Computed values

## Zr2PdSi2 (P4/mbm)
MS0 results
mean density of states in a window of roughly ±0.4 eV centred on E_F: 0.374 states/eV per atom

## A15 GeNb3
revTPSS results
mean density of states in a window of roughly ±0.4 eV centred on E_F: 1.099 states/eV per atom

## Pt2Se5TaTe (Cm)
DFT-LDA results
mean density of states in a window of roughly ±0.4 eV centred on E_F: 0.328 states/eV per atom

## W4C3Si (P63/mmc)
MS-B86bl results
mean density of states in a window of roughly ±0.4 eV centred on E_F: 0.565 states/eV per atom